DFT results

According to PBEsol on rescaled r2SCAN geometries, a freestanding 4.97-nm-thick (0001)-oriented thin film of WC (P-6m2) (35 atomic layers, both faces W-terminated) (remark: not checked against measurements) has an energy ΔE above the bulk crystal at T = 0 K with W metal as the reservoir for atoms in excess of stoichiometry of 0.094 eV/atom and an excess energy normalised by nominal surface area (T = 0 K, extra atoms referred to tungsten metal) of 3.63 J/m^2.
According to DFT (r2SCAN), a freestanding NW (wire axis ∥ [110], D = 0.6 nm) of Mo (Im-3m) (8 atoms per repeat) (remark: not checked against measurements; magnetic here, unlike the bulk, perhaps spuriously) has an E − E_bulk per atom at 0 K of 2.083 eV/atom and an excess energy per unit nominal surface area at 0 K of 3.18 J/m^2.
At the PBEsol on rescaled r2SCAN geometries level, a freestanding 1.19-nm-thick (111)-oriented thin film of Ag (Fm-3m) (5 atomic layers) (remark: not checked against measurements) shows an E − E_bulk per atom at 0 K of 0.178 eV/atom and an excess energy per unit nominal surface area at 0 K of 1.00 J/m^2.
According to RPBE on rescaled r2SCAN geometries, a freestanding NW (wire axis ∥ [0001], D = 0.49 nm) of Ru (P6₃/mmc) (6 atoms per repeat) (remark: not checked against measurements) has an E − E_bulk per atom at 0 K of 1.949 eV/atom and an excess energy per unit nominal surface area at 0 K of 2.78 J/m^2.
According to RPBE on rescaled r2SCAN geometries, a freestanding NW (wire axis ∥ [110], D = 0.83 nm) of Ta (Im-3m) (14 atoms per repeat) (remark: not checked against measurements) has an E − E_bulk per atom at 0 K of 1.404 eV/atom and an excess energy per unit nominal surface area at 0 K of 2.53 J/m^2.